According to DFT-r2SCAN, Na2Ge2O5 (C2/m) has a Ge-site bond length averaged over the 5 nearest neighbours of 1.846 angstrom.